At the HSE06 (relaxed in HSE06) level, an O vacancy holding one H in amorphous In-Sn oxide (In:Sn = 9:1) (8 sites able to capture electrons sampled, E_F − E_CBM = 0) (remark: a learned potential made the glass; not checked against measurements) shows a share of sites whose stable charge is +1 of 100 %.
According to HISS, an O vacancy holding one H in amorphous Sn-Zn oxide (Sn:Zn = 1:1) (12 sites able to capture electrons sampled, E_F − E_CBM = 0) (remark: a learned potential made the glass; not checked against measurements) has a share of sites whose stable charge is +1 of 67 % and a share of sites whose stable charge is -1 of 33 %.